Computed values

Q: What does r²SCAN+SOC give for a substitutional gallium impurity at the silicon site in tetragonal YRh4Si2 (P42/mnm) (site fraction 1/8) (remark: doubtful: it includes the strain energy of another functional's geometry)?
A: The substitution energy is 0.91 eV.